Simulation summary

When CuTiZr (P4/nmm) is calculated with MACE-MPA-0 (machine-learned potential), the wavenumber of the lowest-lying optical phonon at the Brillouin zone centre (negative if imaginary) is 81.41 cm⁻¹. When the (11-20) surface plane of AuBa2Si (R3m) (8.9 Å thick layer) is calculated with GGA-PBEsol, the surface energy per unit area is 0.6 J/m². When the Hf_{Co} defect (site 1 of 2) in C14 Co2Ta (P63/mmc) (1 out of 24) is calculated with r²SCAN, the a-axis lattice constant is 4.838 angstrom, the c-axis lattice parameter is 7.768 angstrom, the avg. dopant–NN distance (6 neighbors) is 2.525 angstrom and the relative change in volume per atom is 2.307 %. When the (110) surface plane of Ni2PtFe2Mn (P4mm) (5.6 Å thick layer) is calculated with HISS (remark: not the ground state; doubtful: it includes the strain energy of another functional's geometry), the surface energy per unit area is 1.5 J/m². When the neutral V_{O} defect (site 1 of 6) in MnCrIn2O6 (P1) (periodic cell with 30 atoms) is calculated with GGA-PBEsol, the total spin moment ms of the cell is 21 μ_B and the maximum local spin moment is 3.445 μ_B. When Ca5SbP2 (Fmmm) is calculated with SCAN+rVV10, the density of states N(E) averaged over approximately EF ± 0.4 eV is 0.271 states/eV per atom. When the Co_{Rh} defect in Zn3PtRhIrY3 (P3) (1 out of 6) is calculated with r²SCAN, the substitution energy is 1.8 eV. We ran HSE06 on Se substituting for As (site 1 of 2) in In2PAs (R3) (1 in 8) and found that its calculated energy gap between occupied and unoccupied states is 0.000 eV. We ran r²SCAN+SOC on the (100) surface plane of SnLa2Se5 (Pbam) (4.0 Å thick layer) and found that its calculated band gap Eg is 1.1 eV. When bulk SnLa2Se5 (phase not stated) is measured, the optical gap is 1.65 eV. We ran HSE06 on the Sc_{Mo} defect in fergusonite MoCaO4 (1 out of 4) and found that its substitution energy is 4.3 eV. We ran rVV10 on ZrSnSe4 (Pmn21) and found that its bulk modulus is 34 GPa. When the neutral V_{La} defect in ULa6O12 (R-3) (periodic cell with 38 atoms) is calculated with GGA-PBEsol, the total spin moment ms of the cell is 3 μ_B and the maximum local spin moment is 0.456 μ_B. We ran HSE06 on the (100) surface plane of InTl4Br5 (I4/m) (10.3 Å thick layer) and found that its calculated lowest direct band-gap energy E_dir is 3.119 eV. We ran GGA-PBEsol on a film with its surfaces parallel to the (10-10) planes of Zn3PtY3Si2 (thickness ≈ 12 Å, indices referred to the ordered cell) and found that its density of states N(E) averaged over approximately EF ± 0.2 eV is 0.501 states/eV per atom. When the neutral V_{Se} defect (site 2 of 6) in WNbSe3Te (P3m1) (periodic cell with 48 atoms) is calculated with rVV10, the density of states N(E) averaged over approximately EF ± 0.4 eV is 0.568 states/eV per atom. When the Au_{Fe} defect in Al3Fe2Si (Fd-3m) (1 out of 8) is calculated with SCAN (remark: doubtful), the degree of spin polarisation around EF is 0.20 % and the maximum local spin moment is 1.527 μ_B. We ran GGA-PBEsol on Ta5TiC5Si (Cm) and found that its bulk modulus is 183 GPa. We ran HSE06 on the (010) surface of VMoO5 (Cm) (3.7 Å film) (remark: doubtful: it includes the strain energy of another functional's geometry) and found that its surface energy per unit area is -0.2 J/m². When the neutral Ta_{Nb} defect in Nb2Ta4HfC7 (C2/m) (periodic cell with 28 atoms) is calculated with r²SCAN, the average outward movement of the atoms coordinating the defect site is -0.018 angstrom and the max. displacement of host atoms is 0.020 angstrom. We ran WC on Co2VHfSi2 (Pmn21) and found that its density of states N(E) averaged over approximately EF ± 0.4 eV is 0.790 states/eV per atom. We ran r²SCAN on Cu3Ag (Imma) and found that its cell volume per atom is 13 Å3/atom. We ran BEEF-vdW on the Bi_{Sb} defect (9-fold site) in Pd2Sb (Cc) (1 out of 12) and found that its density of states N(E) averaged over approximately EF ± 0.4 eV is 0.318 states/eV per atom. When the neutral V_{Pt} defect (12-fold site) in AlPdPt2 (Fmmm) (32-atom cell, μi = μi(pure element)) is calculated with HSE06 (remark: doubtful: it includes the strain energy of another functional's geometry), the E_f is 2.1 eV. We ran EV93 on AgAu2Pd5 (Pbam) and found that its density of states N(E) averaged over approximately EF ± 0.4 eV is 1.071 states/eV per atom.